Simulation summary

r2SCAN+rVV10 run on HfInTe2 (R3m) finished: average QTAIM atomic volume of In = 30.4 Å^3, average QTAIM atomic volume of Hf = 15.2 Å^3, average QTAIM atomic volume of Te = 35.5 Å^3
DFT (r2SCAN) run on Nb3MgO8 (Cm) finished: average QTAIM atomic volume of Mg = 4.8 Å^3, average QTAIM atomic volume of Nb = 9.8 Å^3, average QTAIM atomic volume of O = 15.3 Å^3